Cu4PdEr (space group #216) by DFT (PBEsol) => lattice constant a 6.954 Å
1T-titanium(IV) selenide (space group #164), calcium replacing titanium (CaTi), site fraction 1/9 by r2SCAN+rVV10 => lattice constant a 3.612 Å, c 5.983 Å, average distance from the dopant site to its 6 nearest neighbors 2.779 Å, ΔV_atom/V_atom 2.277 %